Computed values

NaGeP [P63mc] was studied in PET-MAD-S 1.6 (machine-learned potential) (remark: without LO-TO splitting), where its top zone-centre optical mode equals 366 1/cm.
Within r2SCAN+D3(BJ), CS14 [R-3m] (at 4.5 GPa) (remark: without LO-TO splitting) is found to have a top zone-centre optical mode of 1553 1/cm.
CsSrCaO6Br [R3, #146] was studied in SevenNet-l3i5 (machine-learned potential) (remark: without LO-TO splitting), where its top zone-centre optical mode equals 576 1/cm.
Within PET-OMAD-S (machine-learned potential), Cu2InGaS4 [I-42m, #121] (remark: without LO-TO splitting) is found to have a top zone-centre optical mode of 351 1/cm.
ZrTiPd2Si2 [P-4m2] was studied in N12 (remark: without LO-TO splitting), where its top zone-centre optical mode equals 335 1/cm.
SnC [R3m, #160] was studied in DFT (PBEsol) (remark: without LO-TO splitting), where its top zone-centre optical mode equals 651 1/cm.
TaW7 [P4/mmm, #123] was studied in PET-MAD-S 1.6 (machine-learned potential) (remark: without LO-TO splitting), where its top zone-centre optical mode equals 198 1/cm.
Within PET-MAD-S 1.6 (machine-learned potential), Ta2NbIr3In3 [Amm2, #38] (remark: without LO-TO splitting) is found to have a top zone-centre optical mode of 235 1/cm.
Within HSE06 hybrid DFT, HfPdPtAl [F-43m, #216] (remark: without LO-TO splitting) is found to have a top zone-centre optical mode of 232 1/cm.
Within SevenNet-l3i5 (machine-learned potential), NiPd2CuSn4 [C2/m] (remark: without LO-TO splitting) is found to have a top zone-centre optical mode of 215 1/cm.
LaYNi4Ga2 [P-6m2, #187] was studied in HSE06 hybrid DFT (remark: without LO-TO splitting), where its top zone-centre optical mode equals 236 1/cm.
Within SevenNet-0 (machine-learned potential), K2CP2 [I4/mmm, #139] (remark: without LO-TO splitting) is found to have a top zone-centre optical mode of 1063 1/cm.
Within MACE-MPA-0+D3(BJ) (machine-learned potential), Mg2SnSiN4 [I-42m, #121] (remark: without LO-TO splitting) is found to have a top zone-centre optical mode of 707 1/cm.
Within MACE-MPA-0 (machine-learned potential), Hf5Zn3 [P4/mmm, #123] (remark: without LO-TO splitting) is found to have a top zone-centre optical mode of 155 1/cm.
YRu2NiGa4 [R-3m, #166] was studied in DFT (PBEsol) (remark: without LO-TO splitting), where its top zone-centre optical mode equals 234 1/cm.
Within HSE06+D3(BJ), C4H3N3 [Pc, #7] (remark: without LO-TO splitting) is found to have a top zone-centre optical mode of 3299 1/cm.
Within MACE-MPA-0 (machine-learned potential), BeAg2PbSe4 [I-4] (remark: without LO-TO splitting) is found to have a top zone-centre optical mode of 466 1/cm.
Au5Cu4Ge2Sb [P3m1, #156] was studied in PET-OMat-S (machine-learned potential) (remark: without LO-TO splitting), where its top zone-centre optical mode equals 196 1/cm.
CoPt6Ni [P4/mmm] was studied in PET-OMat-S (machine-learned potential) (remark: without LO-TO splitting), where its top zone-centre optical mode equals 194 1/cm.
Within PET-OMat-S (machine-learned potential), Ta3Mn2Ag [P4/mmm] (remark: without LO-TO splitting) is found to have a top zone-centre optical mode of 275 1/cm.
Within MACE-MPA-0 (machine-learned potential), Ir5Zn3 [Cmmm, #65] (remark: without LO-TO splitting) is found to have a top zone-centre optical mode of 191 1/cm.
Within DFT-LDA, Heusler Ni2CuSn (remark: without LO-TO splitting) is found to have a top zone-centre optical mode of 233 1/cm.
In2TiFCl4 [P4/mmm, #123] was studied in SevenNet-l3i5 (machine-learned potential) (remark: without LO-TO splitting), where its top zone-centre optical mode equals 396 1/cm.
Within PET-OMat-S+D3(BJ) (machine-learned potential), Sb4Te2S [R-3m, #166] (remark: doubtful: it relaxed to a cell whose proportions differ from the given one's by over 8%; without LO-TO splitting) is found to have a top zone-centre optical mode of 183 1/cm.
TaRu4Al3 [P4/mmm, #123] was studied in DFT (PBEsol) (remark: without LO-TO splitting), where its top zone-centre optical mode equals 352 1/cm.
RbAlPH [P63mc, #186] was studied in DFT (PBEsol) (remark: without LO-TO splitting), where its top zone-centre optical mode equals 1659 1/cm.
Ni3CuAl4 [P2/m] was studied in MACE-MPA-0 (machine-learned potential) (remark: without LO-TO splitting), where its top zone-centre optical mode equals 350 1/cm.
Within PET-MAD-S 1.6 (machine-learned potential), RbMgInTe2 [Cmme, #67] (remark: without LO-TO splitting) is found to have a top zone-centre optical mode of 332 1/cm.
CuAl [Pm-3m, #221] was studied in r2SCAN meta-GGA (remark: without LO-TO splitting), where its top zone-centre optical mode equals 265 1/cm.
CrMnNi6 [P4/mmm, #123] was studied in PET-OMat-S (machine-learned potential) (remark: without LO-TO splitting), where its top zone-centre optical mode equals 285 1/cm.
MoGaO2 [R-3m] was studied in PET-MAD-S 1.6 (machine-learned potential) (remark: without LO-TO splitting), where its top zone-centre optical mode equals 649 1/cm.
Within HSE06 hybrid DFT, Cu6AlGe [P4/mmm] (remark: without LO-TO splitting) is found to have a top zone-centre optical mode of 272 1/cm.